First-principles data

interstitial hydrogen in amorphous indium tin zinc oxide (In:Sn:Zn = 4:1:1), 150-atom supercell, sample 3, EF at the CBM, referenced to ½H2
functional: HSE06 hybrid DFT
remark: a learned potential made the glass; not checked against measurements
ΔEf of the most stable configuration among the sites, q = +1: -1.77 eV
minimum formation energy across sites in the -1 charge state, excluding non-hydride configurations at -1: 1.08 eV

interstitial hydrogen in amorphous indium tin zinc oxide (In:Sn:Zn = 3:1:2), 145-atom supercell, sample 5, EF at the CBM, referenced to ½H2
functional: HSE06 (relaxed in HSE06)
remark: a learned potential made the glass; not checked against measurements; includes a lasting rearrangement of the glass
ΔEf of OH adjacent to two trapped electrons at its lowest-energy site (q = -1): 0.25 eV